Computed values

Q: What does r²SCAN give for hexagonal zinc telluride (P6_3mc, No. 186) (+2.4% biaxial strain in the (0001) plane)?
A: The energy relative to the unstrained cell is 10.54 meV/atom and the mean in-plane stress, positive in tension is 2.449 GPa.

Q: What does MS1 give for Si7C (P-4m2, No. 115) (-0.5% biaxial strain in the (001) plane)?
A: The energy relative to the unstrained cell is 0.613 meV/atom and the mean in-plane stress, positive in tension is -1.095 GPa.